DFT results

r2SCAN+rVV10 run on Be2SrNa2F8 in R-3m, +3.6% shear strain between [11-20] and [1-100] finished: theoretical smallest valence-to-conduction band gap at the same k-point = 8.100 eV
TASK run on LaOBr in P4/nmm, on the lattice of YOBr finished: hole conductivity effective mass (directional harmonic mean) = 0.896 m0
PBEsol run on Pt6Hf2C in Fm-3m, on the lattice of Hf2Rh6C finished: average nearest-neighbour interatomic distance = 2.214 Å, Pt-site bond distance averaged over the first neighbor shell = 2.046 Å
r2SCAN run on ScNb2O6 in P21 finished: cell volume per atom = 11.9 Å3/atom
r2SCAN+D3(BJ) run on CuSbF6 in P3m1 finished: cell volume per atom = 16.9 Å3/atom
MACE-MPA-0 (machine-learned potential) run on Mg6Se5S in P-62m finished: bulk modulus B = 62 GPa
PBEsol run on Al6OsReU4 in P-3m1, +4.5% uniaxial strain along [0001] finished: cell volume per atom = 18.0 Å3/atom
rVV10 run on C5H12S4 in I-4 finished: elastic stiffness coefficient c11 = 20.66 GPa, elastic stiffness coefficient c12 = 12.91 GPa, elastic stiffness coefficient c13 = 7.42 GPa, elastic stiffness coefficient c33 = 22.34 GPa, elastic stiffness coefficient c44 = 0.15 GPa
HSE06 run on Ba3Au2Zn2P4 in P-3m1, at 8 GPa finished: electronic DOS in a window of about ±0.4 eV centered on the Fermi energy = 0.101 states/eV per atom
PBEsol run on CuCaAs in P4/nmm finished: cell volume per atom = 18.9 Å3/atom
r2SCAN run on Al5InSbAs5 in P3m1 finished: ΔE_f = -0.50 eV atom⁻¹
PBEsol run on SrRh2Si2 in I4/mmm finished: elastic stiffness coefficient c33 = 128.8 GPa, elastic stiffness coefficient c44 = 81.60 GPa, maximum zone-centre phonon frequency ω_max of the modelled cell = 368.0 cm-1, ν_VRH = 0.213, polycrystalline longitudinal sound velocity = 5.645 km s⁻¹, transverse wave speed c_T in a polycrystalline solid = 3.409 km s⁻¹